compound & system & theory & remark & energy change from the stoichiometric interface (relative to F2 at 0 K, uncorrected) [eV per F added] \\
\hline
a shorted capacitor of polar (Pca21) Hf0.5Zr0.5O2 (001) between Ta-ended TaN(111) electrodes & 8 cation planes thick, ordered alloy, rock-salt TaN strained to fit the film, abrupt single-domain model, polarization counted from cubic fluorite, with 1/2 F added for each outermost cation at its top interface, polarized toward the top interface & LDA on r2SCAN+rVV10 geometries & not checked against measurements; an electrode reconstructed; an electrode reconstructed in the reference capacitor; includes any change in the interface's reconstruction & -4.39 \\